compound, symmetry, case, method, remark, result, observed
NaSnP, "P6_3mc, hexagonal", "neutral antisite tin on the sodium sublattice (Sn(Na)), 24 atoms per supercell, pure elements as reference", LDA, -, formation energy 1.51 eV, -
(11-20) YAlO3 surface, "R-3c, rhombohedral", 10.6 Å thick layer, WC, -, electron affinity 2.42 eV, -
Ti6GaAl5, "C2/m, monoclinic", "neutral antisite aluminum on the titanium sublattice (Al(Ti)) (next to 6 Al, 2 Ga and 4 Ti), 36 atoms per supercell, pure elements as reference", MACE-MPA-0 (machine-learned potential), -, formation energy 0.34 eV, -
rhombohedral Cr2Se3, R-3, "Sn substituting for Cr (site 1 of 3), 25% Sn", revPBE, -, density of states within about 0.4 eV of the Fermi level 0.307 states/eV per atom; spin polarisation near the Fermi level 37.67 %; net spin moment of the cell 8.967 μB; largest spin moment on one atom 3.218 μB, -
Ga2AlN3, P3m1, "(11-20) surface, 9.5 Å film", optB86b-vdW, doubtful: it includes the strain energy of another functional's geometry, surface energy 2.25 J/m2, -
Li2HgI4, "P-42m, tetragonal", -, PBE+D3(BJ), -, bulk modulus 16 GPa, -
ordered LuTa0.5Nb0.5O4, "P2, monoclinic", -, MACE-MPA-0 (machine-learned potential), -, volume 12.1 Å³/atom, -
(11-20) Zr2InC MAX phase surface, "P6_3/mmc, hexagonal", 5.0 Å thick layer, PBEsol, -, density of states within about 0.2 eV of the Fermi level 0.777 states/eV per atom, -
(0001) C40 TaGe2 surface, -, 11.2 Å thick layer, AM05, -, calculated band gap 0.00 eV, "bulk TaGe2 (C40, P6222): band gap 0 eV (a metal, no gap)"
Ta6NbSbN8O8, P1, -, SevenNet-l3i5+D3(BJ) (machine-learned potential), -, transverse speed of sound in a polycrystal 2.820 km/s; elastic Debye temperature 395.5 K, -
CdHg6Se2Te5, R3m, -, MACE-MPA-0 (machine-learned potential), -, elastic constant C44 11.54 GPa; Poisson's ratio (Hill average) 0.336, -
Zr2SnGeO8, I-42m, -, PBEsol, doubtful: the cell and its end members may not have kept one structure, energy of mixing from Zr3GeO8 and Sn3GeO8 in the I-42m structure 19.79 meV/atom, -